{"formula": "MnAlSi", "sg": "I4mm", "case": "temp. 300 K", "xc": "r2SCAN", "lattice component of thermal conductivity (κl) [W/(m·K)]": 36, "lattice contribution to thermal conductivity in the isotopically pure limit [W/(m·K)]": 36, "lattice contribution to the thermal conductivity with 100 nm grains [W/(m·K)]": 24, "lattice component of thermal diffusivity [mm²/s]": 13, "constant-volume heat capacity [MJ/(m³ K)]": 2.85, "anharmonic phonon line width in % of frequency (heat-capacity-weighted average)": 0.50}
{"formula": "α-lanthanum metaborate", "case": "temp. 300 K", "xc": "r2SCAN", "third- to second-order force ratio F3/F2 in percent at classical thermal displacements": 12, "four-phonon scattering as a percentage of all scattering of heat-carrying phonons": 12, "percentage of κ_lat carried by phonon coherences": 7}
{"formula": "Ag3SbS3", "sg": "P21/c", "xc": "r2SCAN", "high-frequency dielectric constant": 8.27, "ε_ion": 6.29, "index of refraction": 2.88, "linear birefringence": 0.063, "sub-gap reflectivity R": 0.234, "electronic contribution to the polarizability [Å³ per formula unit]": 26.3, "expt.": "Ag3SbS3 (pyrargyrite, R3c): refractive index = 3.1 (at 589 nm), size of the birefringence = 0.2 (at 589 nm, uniaxial negative)"}
{"formula": "SrGa₂P₂", "sg": "R-3m", "xc": "HSE06 + spin-orbit coupling", "ratio of electrical conductivity to relaxation time at 300 K without doping [×10¹⁸ per Ω m s]": 4.5e-05, "ratio of electrical conductivity to relaxation time at 600 K without doping [×10¹⁸ per Ω m s]": 0.028, "ratio of electrical conductivity to relaxation time at 900 K without doping [×10¹⁸ per Ω m s]": 0.30}
{"formula": "lithium indium double molybdate", "sg": "C2/c", "case": "temp. 600 K", "xc": "r2SCAN", "cutoff frequency for 50% of the phonon heat transport [cm^-1]": 71, "cutoff frequency for 90% of the phonon heat transport [cm^-1]": 449}
{"formula": "Sr₃B₂S₆", "sg": "C2/c", "case": "temp. 600 K", "xc": "r2SCAN", "κL along a [W/(m·K)]": 0.98, "lattice thermal conductivity along the b axis [W/(m·K)]": 0.88, "κph ∥ c [W/(m·K)]": 0.83}
{"formula": "potassium pentafluoroantimonate", "sg": "Cmcm", "case": "electrons", "xc": "HSE06 + spin-orbit coupling", "300 K Seebeck coefficient when doped to 1e+18 carriers per cubic centimeter [μV/K]": -565, "300 K Seebeck coefficient when doped to 1e+19 carriers per cubic centimeter [μV/K]": -368, "300 K Seebeck coefficient when doped to 1e+20 carriers per cubic centimeter [μV/K]": -181, "300 K Seebeck coefficient when doped to 1e+21 carriers per cubic centimeter [μV/K]": -66}
{"formula": "Mg4MnTe4S", "sg": "I-4", "xc": "r2SCAN+rVV10 and HSE06", "single-crystal elastic constant C16 [GPa]": 5.9}
{"formula": "Cs₂Al₂Sb₂O₇", "sg": "P-3m1", "xc": "r2SCAN", "low-frequency dielectric constant": 6.6}
{"formula": "barium dioxide", "sg": "C2/c", "xc": "r2SCAN", "one-dimensional r.m.s. amplitude of vibration of barium atoms at 298 K [Å]": 0.089, "one-dimensional r.m.s. amplitude of vibration of oxygen atoms at 298 K [Å]": 0.121}
{"formula": "CaAlO(BO₃)", "sg": "Ccc2", "xc": "r2SCAN", "remark": "signs depend on the cell's orientation", "second-order NLO tensor element d33 [pm/V]": -0.58, "second-order NLO tensor element d31 [pm/V]": 0.40, "second-order NLO tensor element d32 [pm/V]": 0.25}
{"formula": "β′-arsenic(III) telluride", "xc": "r2SCAN + spin-orbit coupling", "remark": "The undoped crystal's own electrons and holes change the coefficient by 10 μV/K or more up to 10¹⁹ per cm³ at 600 K and up to 10²⁰ at 900 K, and the second set's often at heavier doping and lower temperature too. Those values, of which some even have their sign reversed, hang on the gap, and on giving electrons and holes the same relaxation time. r2SCAN usually makes a gap too narrow. In the DFT code and without spin-orbit coupling, HSE06 gives these bands a gap of 0.62 eV", "smallest principal value of intrinsic σ/τ at 300 K [×10¹⁸ per Ω m s]": 0.0056, "smallest principal value of intrinsic σ/τ at 600 K [×10¹⁸ per Ω m s]": 0.31, "smallest principal value of intrinsic σ/τ at 900 K [×10¹⁸ per Ω m s]": 1.5}
{"formula": "BaZnAlF₇", "sg": "P2₁/c", "xc": "r2SCAN", "largest ωLO among the polar modes [cm^-1]": 676}
{"formula": "GaTeCl", "sg": "Pnnm", "case": "temp. 600 K", "xc": "r2SCAN+rVV10", "Λ_median of heat-carrying phonons [nm]": 11, "median speed of heat-carrying phonons [km s⁻¹]": 1.6, "median lifetime of the phonons responsible for heat conduction [ps]": 5.4}
{"formula": "molybdenum(IV) telluride", "sg": "P-6m2", "xc": "HSE06 + spin-orbit coupling", "undoped Seebeck coefficient α at 600 K (scattering rate ∝ DOS) [μV/K]": 353, "undoped Seebeck coefficient α at 900 K (scattering rate ∝ DOS) [μV/K]": 189}
{"formula": "lithium orthothioborate", "sg": "Pnma", "case": "holes", "xc": "r2SCAN + spin-orbit coupling", "maximum PF/τ at 300 K [×10¹⁰ W/(m K² s)]": 16, "maximum PF/τ at 600 K [×10¹⁰ W/(m K² s)]": 28, "maximum PF/τ at 900 K [×10¹⁰ W/(m K² s)]": 31}
{"formula": "Gd(HF)(BF₄)₂F", "sg": "P2₁/m", "xc": "r2SCAN", "remark": "has imaginary modes", "most imaginary phonon frequency [cm^-1]": -25, "frequency of the highest phonon mode [cm^-1]": 3342, "highest LO phonon frequency at Γ [cm^-1]": 3342}
{"formula": "Be₂SnGeAs₄", "sg": "I-4", "case": "electrons", "xc": "r2SCAN + spin-orbit coupling", "remark": "The undoped crystal's own electrons and holes change the coefficient by 10 μV/K or more up to 10¹⁸ per cm³ at 900 K, and the second set's often at heavier doping and lower temperature too. Those values hang on the gap, and on giving electrons and holes the same relaxation time. r2SCAN usually makes a gap too narrow. HSE06 gives these bands a gap of 1.19 eV", "900 K Seebeck coefficient when doped to 1e+18 carriers per cubic centimeter [μV/K]": -501, "900 K Seebeck coefficient when doped to 1e+19 carriers per cubic centimeter [μV/K]": -444, "900 K Seebeck coefficient when doped to 1e+20 carriers per cubic centimeter [μV/K]": -258, "900 K Seebeck coefficient when doped to 1e+21 carriers per cubic centimeter [μV/K]": -124}
{"formula": "Sn2P2S6", "sg": "R-3", "case": "holes", "xc": "r2SCAN + spin-orbit coupling", "900 K Seebeck coefficient when doped to 1e+18 carriers per cubic centimeter [μV/K]": 748, "900 K Seebeck coefficient when doped to 1e+19 carriers per cubic centimeter [μV/K]": 550, "900 K Seebeck coefficient when doped to 1e+20 carriers per cubic centimeter [μV/K]": 353, "900 K Seebeck coefficient when doped to 1e+21 carriers per cubic centimeter [μV/K]": 163}
{"formula": "FeOCl-type titanium nitride iodide", "xc": "r2SCAN + spin-orbit coupling", "remark": "The undoped crystal's own electrons and holes change the coefficient by 10 μV/K or more up to 10¹⁹ per cm³ at 300 K, up to 10²⁰ at 600 K and up to 10²⁰ at 900 K, and the second set's often at heavier doping and lower temperature too. Those values, of which some even have their sign reversed, hang on the gap, and on giving electrons and holes the same relaxation time. r2SCAN usually makes a gap too narrow. HSE06 gives these bands a gap of 0.47 eV", "intrinsic a-axis thermopower at 300 K [μV/K]": -11, "intrinsic a-axis thermopower at 600 K [μV/K]": 42, "intrinsic a-axis thermopower at 900 K [μV/K]": 89, "undoped thermopower at 300 K with ∇T along b [μV/K]": -64, "undoped thermopower at 600 K with ∇T along b [μV/K]": -91, "undoped thermopower at 900 K with ∇T along b [μV/K]": -98}
{"formula": "SnNbS₂", "sg": "P6₃/mmc", "xc": "PBEsol + spin-orbit coupling", "root mean square electron velocity on the Fermi surface [×10⁶ m/s]": 0.75, "spin-summed Fermi-level DOS [per eV per atom]": 0.23, "electron-phonon coupling parameter for transport": 0.48, "phonon energy at which the cumulative transport electron-phonon coupling reaches half its total [meV]": 10, "energy below which phonons contribute half of the electrical resistivity at 77 K [meV]": 8.4}
{"formula": "Li₄Al₃Ge₃O₁₂I sodalite", "xc": "r2SCAN", "largest linear electro-optic coefficient [pm/V]": 0.83, "maximum electro-optic figure of merit n³r [pm/V]": 3.61, "highest n³r normalized by the relative permittivity in the field direction [pm/V]": 0.67, "index of refraction": 1.632}
{"formula": "Ba3In2O6", "sg": "I4/mmm", "xc": "r2SCAN", "shortest In–O bond length [Å]": 2.08, "shortest Ba–O bond length [Å]": 2.57}
{"formula": "Ge₄SeS₃", "sg": "Pm", "xc": "r2SCAN+rVV10", "remark": "has imaginary modes", "most imaginary phonon frequency [cm^-1]": -26, "frequency of the highest phonon mode [cm^-1]": 329, "highest LO phonon frequency at Γ [cm^-1]": 324}
{"formula": "Ca6Se5S", "sg": "C2/m", "case": "at 300 K", "xc": "r2SCAN+rVV10", "third- to second-order force ratio F3/F2 in percent at classical thermal displacements": 17, "four-phonon scattering as a percentage of all scattering of heat-carrying phonons": 8}
{"formula": "α-hafnium molybdate", "xc": "r2SCAN+rVV10 and r2SCAN", "frequency of the strongest IR mode [cm^-1]": 767, "band strength A of the most intense IR absorption [km/mol]": 7708, "ΣI_IR [km/mol]": 13863, "largest ωLO among the polar modes [cm^-1]": 1028}
{"formula": "CrTeSe₄", "sg": "C2/m", "case": "temp. 300 K", "xc": "r2SCAN+rVV10", "Λ_median of heat-carrying phonons [nm]": 50, "median speed of heat-carrying phonons [km s⁻¹]": 2.3, "median lifetime of the phonons responsible for heat conduction [ps]": 19}
{"formula": "ZrNiP₂", "sg": "P4/nmm", "xc": "r2SCAN", "r.m.s. amplitude of thermal vibration of Zr along the c-axis at T = 298 K [Å]": 0.063, "root mean square atomic displacement (Zr, ⊥ c, 298 K) [Å]": 0.066, "r.m.s. amplitude of thermal vibration of Ni along the c-axis at T = 298 K [Å]": 0.083, "root mean square atomic displacement (Ni, ⊥ c, 298 K) [Å]": 0.067, "r.m.s. amplitude of thermal vibration of P along the c-axis at T = 298 K [Å]": 0.067, "root mean square atomic displacement (P, ⊥ c, 298 K) [Å]": 0.073}
{"formula": "Tl₃AsS₃", "sg": "R3m", "xc": "r2SCAN+rVV10", "isochoric specific heat capacity (298 K) [J/(g K)]": 0.212}
{"formula": "BaSr₂CuF₈", "sg": "P-1", "xc": "r2SCAN", "one-dimensional r.m.s. amplitude of vibration of barium atoms at 298 K [Å]": 0.098, "one-dimensional r.m.s. amplitude of vibration of strontium atoms at 298 K [Å]": 0.097, "one-dimensional r.m.s. amplitude of vibration of copper atoms at 298 K [Å]": 0.112, "one-dimensional r.m.s. amplitude of vibration of fluorine atoms at 298 K [Å]": 0.129}
{"formula": "SrCa₂WN₄", "sg": "Pmn2₁", "xc": "r2SCAN", "largest linear electro-optic coefficient [pm/V]": 3.21, "maximum electro-optic figure of merit n³r [pm/V]": 32.6, "highest n³r normalized by the relative permittivity in the field direction [pm/V]": 2.84}
{"formula": "Ca₆MnN₅", "sg": "P6₃/mcm", "xc": "r2SCAN", "one-dimensional r.m.s. amplitude of vibration of calcium atoms at 0 K [Å]": 0.049, "one-dimensional r.m.s. amplitude of vibration of manganese atoms at 0 K [Å]": 0.039, "one-dimensional r.m.s. amplitude of vibration of nitrogen atoms at 0 K [Å]": 0.063}